Computed values

one Ca atom on a free-standing 1H-MoTe2 sheet with an isolated Mo vacancy, in its adsorbed configuration / r2SCAN+rVV10 / Bader charge of Ca 1.41 e / Hirshfeld moment of Ca 0.00 μB / net spin moment 0.0 μB / shortest Ca-Te distance 2.89 Å